First-principles data

Task: estimate the HSE06 on r2SCAN geometries result for the recoil ejection of Br from the surface of initially bare Si(100), with buckled dimers (p(2×2)), then modified (added Br: 13.5 per nm²) (kick along the outward normal to the Br atom, which has 1 Br-Si bond to the surface and is outermost, 1.18 nm² cell at 0 K) (remark: the same calculation in r2SCAN missed its lab check on differences between elements' cohesive energies).
Answer: unrelaxed removal energy of neutral Br (all atoms fixed) 3.56 eV